Within r²SCAN, the AuPtTi (110) surface (No. 107) (11.8 Å film) is found to have a mean distance to the nearest neighbour of 2.634 Å, a distance between the film's outermost nuclei of 9.651 Å and a shortest distance between two atoms of 2.541 Å.
the MoK2O2S2 (001) surface (No. 15) (12.3 Å film) was studied in HSE06, where its mean distance to the nearest neighbour equals 2.165 Å, its distance between the film's outermost nuclei equals 11.69 Å and its shortest distance between two atoms equals 1.728 Å.
Within HSE06, the Zn2Hg2CdTe5 (100) surface (No. 5) (20.0 Å film) is found to have a mean distance to the nearest neighbour of 2.667 Å, a distance between the film's outermost nuclei of 20.14 Å and a shortest distance between two atoms of 2.459 Å.
the Sr5S4Se (100) surface (No. 12) (18.4 Å film) was studied in HSE06, where its mean distance to the nearest neighbour equals 2.910 Å, its distance between the film's outermost nuclei equals 17.07 Å and its shortest distance between two atoms equals 2.731 Å.
the Al3TaTi2 (010) surface (No. 65) (17.8 Å film) was studied in r²SCAN, where its mean distance to the nearest neighbour equals 2.797 Å, its distance between the film's outermost nuclei equals 15.87 Å and its shortest distance between two atoms equals 2.771 Å.
Within r²SCAN, the (100) surface of Sr2FeMoO6 (I4/m) (8.3 Å film) (remark: doubtful) is found to have a mean distance to the nearest neighbour of 1.983 Å, a distance between the film's outermost nuclei of 7.997 Å and a shortest distance between two atoms of 1.775 Å.
The (110) surface of Al2GeSe (I-42d) (6.1 Å film) was studied in r²SCAN, where its mean distance to the nearest neighbour equals 2.454 Å, its distance between the film's outermost nuclei equals 5.001 Å and its shortest distance between two atoms equals 2.436 Å.
Within r²SCAN, the VScO3 (0001) surface (No. 148) (9.3 Å film) is found to have a mean distance to the nearest neighbour of 1.970 Å, a distance between the film's outermost nuclei of 6.956 Å and a shortest distance between two atoms of 1.858 Å.